trigonal ordered Cd$_{0.5}$Zn$_{0.5}$Se (space group P3m1), carriers: electrons
functional: PBEsol, with HSE06's band energies
electron mobility μ$_e$ along the most favorable axis, from full electron–phonon matrix elements: 860 cm2/V·s
basal-plane electron mobility (tetragonal, trigonal or hexagonal crystal): 840 cm2/V·s
electron mobility μ$_n$ parallel to c (tetragonal, trigonal or hexagonal symmetry): 860 cm2/V·s
weighted electron mobility μ(m*$_{DOS}$/m$_e$)^(3/2): 38 cm2/V·s
electron transport relaxation time τ$_e$: 64 fs
n-type Seebeck coefficient magnitude predicted by that model for 10¹⁸ carriers/cm³: 210 μV K⁻¹